Computed values

| compound | symmetry | functional | remark | WPtAg–WPtAu mixing energy (P4/nmm endmembers as reference) [meV/atom] |
|---|---|---|---|---|
| AgAu₃Pt₄W₄ | I4mm | SCAN+rVV10 | doubtful: it includes the strain energy of another functional's geometry | -12.71 |
| Ag₃AuPt₄W₄ | I4mm | SCAN+rVV10 | doubtful: it includes the strain energy of another functional's geometry | -12.37 |